Simulation summary

Ho2Rh3Ga (P-3m1) by r2SCAN → ρ 11.32 g/cm³, signed distance to the hull of all other phases (positive above) 59 meV/atom, density of states at the Fermi level 0.25 per eV per atom
intermetallic Zr<sub>3</sub>Pd<sub>4</sub> (No. 148) by r2SCAN → ρ 9.18 g/cm³, signed distance to the hull of all other phases (positive above) 19 meV/atom, E<sub>coh</sub> 5.49 eV per atom, density of states at the Fermi level 0.55 per eV per atom
CoMnO<sub>8</sub>P<sub>2</sub>(10-1) slab (No. 11) by r2SCAN+U → H<sub>2</sub>O adsorption energy (ΔE<sub>ads</sub>) at a cationic metal or metalloid center -1.42 eV, NH<sub>3</sub> adsorption energy (ΔE<sub>ads</sub>) at a cationic metal or metalloid center -1.63 eV, relative energy of adsorption ΔE<sub>ad</sub>(H<sub>2</sub>O) − ΔE<sub>ad</sub>(NH<sub>3</sub>) at a surface metal or metalloid ion 0.21 eV
intermetallic Ni<sub>8</sub>Al (No. 139) by r2SCAN → ΔE<sub>f</sub> -0.17 eV per atom
Ag8Cd15Al8SnS32 (I-4) by HSEsol → net magnetization 0.00 μB per atom
AsIr<sub>3</sub>Se<sub>7</sub>(02-21) slab (No. 146) by r2SCAN+rVV10 (remark: may be polar) → surface energy γ 1.33 J m⁻²
intermetallic Ba<sub>3</sub>LaIn<sub>4</sub> (No. 123) by r2SCAN → modulus of elasticity in shear 17 GPa, Young's modulus 42 GPa
chromium germanium telluride (CrGeTe<sub>3</sub>) (No. 148) by r2SCAN+rVV10 → energy barrier for interlayer sliding 1.90 meV Å⁻², interlayer sliding barrier (at the harder gap if there are two) 1.90 meV Å⁻²